Calculated properties

formula & symmetry & case & functional & result \\
\hline
SrBiO2Cl & Cmcm & - & DFT (r2SCAN) & rms displacement along one axis at 0 K (Sr) 0.043 Å; rms displacement along one axis at 0 K (Bi) 0.032 Å; rms displacement along one axis at 0 K (O) 0.058 Å; rms displacement along one axis at 0 K (Cl) 0.068 Å \\
karrooite (magnesium dititanate) & - & electron transport & r²SCAN with spin–orbit coupling & highest power factor over relaxation time (300 K) 13 ×10¹⁰ W/(m K² s); highest power factor over relaxation time (600 K) 25 ×10¹⁰ W/(m K² s); highest power factor over relaxation time (900 K) 34 ×10¹⁰ W/(m K² s) \\
orthorhombic Ba$_2$ScGaS$_5$ & No. 36 & - & hybrid DFT (HSE06) & electronic permittivity 5.13; refractive index 2.26; birefringence 0.105; reflectance below the gap 0.150; electronic polarisability 30.9 Å³ per formula unit \\
SrCaMgSi2O7 & P21 & at 300 K & DFT (r2SCAN) & lattice thermal conductivity within one 100 nm grain (a) 0.91 W/(m K); lattice thermal conductivity within one 100 nm grain (b) 1.5 W/(m K); lattice thermal conductivity within one 100 nm grain (c) 1.5 W/(m K) \\